ScY2N3 (space group P-3m1, #164), Mn dopant on a Sc site / r2SCAN with HSE06 band edges (remark: further charges may be stable) / unpaired electrons (charge +1) 3 / unpaired electrons (charge 0) 4
CuMg2InSe4 (space group Cm), (001) surface, ending in Mg over Se, from the bulk band edges / r2SCAN+rVV10 / electron affinity 4.1 eV
CuCoP2O8(10-1) surface (space group P21/m, #11), terminated by 3 O over Co, from the bulk band edges / DFT-r2SCAN / electron affinity 8.0 eV
MnGa4 (space group Im-3m), (110) surface, ending in 2 Ga over MnGa2 and, on the other side, ending in MnGa2 over 2 Ga / DFT-r2SCAN / mean surface energy 1.34 J/m² / mean tensile surface stress averaged over directions -0.1 N/m
wurtzite GaN (space group P63mc, #186), N vacancy paired with a H interstitial / DFT-HSE06 (remark: the atom fills the vacancy) / binding energy (positive if they attract) (v_N(+1) + H_i(+1) → v_N–H_i(+2)) 0.80 eV
Y5Si4(010) surface (space group P21/c, #14), terminated by half a plane of Y over 2 Si, Si, Si, Y, 3 Y, 3 Y, Y, Si, Si, 2 Si and 2 Y / DFT-r2SCAN / work function 3.6 eV
MgH6S4O16(001) surface (space group P21/c, #14), terminated by O over H (out of HO2), 2 O (out of HO2), H (out of HO), O, half a plane of S, O (out of HO), O, H (out of HO2), 2 O (out of HO2) and Mg / r2SCAN+rVV10 / surface energy 0.4 J/m2
Ag2In2Se3S (space group C2), self-trapped hole / r2SCAN+rVV10 (remark: no self-trapped carrier was found) / trapping energy 0.00 eV
high-temperature GeS2, Sm dopant on a Ge site, Wyckoff 4e, fractional coordinates (0.17, 0.69, 0.78), defect formation energy minimized over allowed chemical potentials / r2SCAN+rVV10 with HSE06 band edges / formation energy with Fermi level in mid gap 2.13 eV
Ga2BaSe4 (space group Cccm, #66), electron self-trapping / r2SCAN+rVV10 (remark: no self-trapped carrier was found) / trapping energy 0.00 eV
ZrBaF6 (space group Cmme, #67), native Zr interstitial / r2SCAN with HSE06 band edges (remark: further charges may be stable) / transition level above valence band (+4/+3) 5.00 eV / transition level below conduction band (+4/+3) 3.71 eV / transition level above valence band (+3/+2) 6.59 eV / transition level below conduction band (+3/+2) 2.12 eV / transition level above valence band (+2/+1) 6.69 eV / transition level below conduction band (+2/+1) 2.02 eV
TlPr2(010) surface (space group Pmmn, #59), terminated by Pr over Pr2Tl2 / DFT-r2SCAN / surface energy 0.9 J/m2